formula; functional; remark; defect formation energy at the boundary minus that of the same defect in bulk TiN [eV]
diffusion of the interstitial Cu along the Σ11 (113)[1-10] symmetric tilt grain boundary in rock-salt TiN; PBEsol; not checked against measurements; -7.46